| Formula | Symmetry | System | Theory | Remark | Highest phonon wavenumber at q = 0 (without LO–TO splitting) [cm^-1] |
|---|---|---|---|---|---|
| Cd1 Hg1 Te8 Zn6 | Cm, No. 8 | - | Stillinger-Weber (force field) | without LO-TO splitting | 274 |
| Pb11 Si1 Sn2 | R3m, No. 160 | - | PET-MAD-S 1.6 (machine-learned potential) | without LO-TO splitting | 269 |
| Co2NiAgAl4 | Pmm2 | - | MACE-MPA-0 (machine-learned potential) | without LO-TO splitting | 368 |
| In1 Mg2 N1 | R$\bar{3}$m, No. 166 | - | GGA-PBEsol | without LO-TO splitting | 490 |
| C7H5Cl2NO2 | P-1 | - | rVV10 | without LO-TO splitting | 3334 |
| SrBiSeS | R3m | - | PET-OMat-S (machine-learned potential) | without LO-TO splitting | 190 |
| Ba1 Cu1 Mn1 Se3 | P2$_{1}$/m, No. 11 | - | SevenNet-0 (machine-learned potential) | without LO-TO splitting | 185 |
| ScBr2I | P63/mmc | - | PET-OMat-S (machine-learned potential) | without LO-TO splitting | 294 |
| Na1 Rh1 Se2 | R$\bar{3}$m, No. 166 | - | GGA-PBEsol | without LO-TO splitting | 240 |
| ZnAlSbSe | R3m | - | GGA-PBEsol | without LO-TO splitting | 344 |
| Cu1 Ge1 La1 | P$\bar{6}$m2, No. 187 | - | GGA-PBEsol | without LO-TO splitting | 223 |
| F6 Sr1 Zr1 | Fm$\bar{3}$m, No. 225 | - | PET-OMat-S (machine-learned potential) | without LO-TO splitting | 601 |
| Au1 Pt3 Y2 | P4mm, No. 99 | - | HSE | without LO-TO splitting | 176 |
| Hf2 Ta1 W6 | C2/m, No. 12 | - | GGA-PBEsol | without LO-TO splitting | 194 |
| Mg1 Mn1 Zn1 | P4/nmm, No. 129 | - | GGA-PBEsol | without LO-TO splitting | 323 |
| Co1 Ir2 Pt1 Si5 | P3m1, No. 156 | - | PET-OMat-S (machine-learned potential) | without LO-TO splitting | 381 |
| Au1 Ba5 Zn4 | P4/mmm, No. 123 | - | PET-MAD-S 1.6 (machine-learned potential) | without LO-TO splitting | 111 |
| C3H9ISn | P21/m | at 1.5 GPa | rVV10 | without LO-TO splitting | 3103 |
| F6 Mo1 Ni1 | R$\bar{3}$, No. 148 | - | GGA-PBEsol | without LO-TO splitting | 561 |
| L12 TiNi$_{3}$ | - | - | MEAM (force field) | without LO-TO splitting | 340 |
| Ta2Au2C | R-3m | - | HSE | without LO-TO splitting | 686 |
| Hf2 La1 Na1 O6 | R3, No. 146 | - | GGA-PBEsol | doubtful; without LO-TO splitting | 812 |
| Br1 I2 Na3 | Imm2, No. 44 | - | GGA-PBEsol | without LO-TO splitting | 169 |
| EuLaPd2As2 | P-3m1 | - | PET-OMat-S (machine-learned potential) | without LO-TO splitting | 203 |